Calculated properties

amorphous InGaZnO_x (In/Ga/Zn molar ratio 3/1/2), Zn atom (bonded to 4 O; 3.57 Å from the defect) at an O vacancy holding one H (charge -1; as H on metal; the missing O was bonded to 2 In and 1 Ga; nearest metals Ga at 1.8 Å, In at 2.2 Å, In at 2.4 Å, Ga at 3.4 Å and Zn at 3.5 Å) | HSE06 on r2SCAN geometries (remark: such values missed their lab check; a learned potential made the glass; it may ionize in a larger cell; metals trap two of the electrons, and in HSE06 such forms are almost never as stable as charge +1; the sign means little, as η is near 1) | ⁶⁷Zn NQCC (C_Q) -17.4 MHz